Calculated properties

hexagonal NaP₄Rh₃Tc₃ (P6̄m2) by GGA-PBEsol -> density ρ 8.22 g/cc, DOS at the Fermi level 0.45 per eV per atom
tetragonal AgPo₂Tm (P4̄2₁m) by r²SCAN+rVV10 -> density ρ 9.50 g/cc, energy above the convex hull of competing phases 39 meV atom⁻¹